[r2SCAN meta-GGA] Sr3GeO (space group Pnma, no. 62), Si_Ge, site fraction 1/8: lattice parameter a = 7.154 Å, cell length b = 10.11 Å, unit-cell edge length c = 7.130 Å, average distance from the dopant site to its 8 nearest neighbors = 3.374 Å, atomic volume change ΔΩ/Ω0 = -0.064 %
[PET-MAD-S 1.6 (machine-learned potential)] Y2GeCl2, Br_Cl in a sheet, site fraction 1/14: energy of substitution = 0.36 eV
[DFT (PBEsol)] Sr2PtNi3Sb4 (space group P-4m2, no. 115), Pt_Sb (q = 0) (site 2 of 3), 30 atoms per supercell: density of states N(E) averaged over approximately EF ± 0.4 eV = 0.605 states/eV per atom
[MACE-MPA-0 (machine-learned potential)] MnFe8 (space group I4/mmm, no. 139), (110)-oriented surface, t_film = 17.7 Å: E_surf = 2.50 J/m^2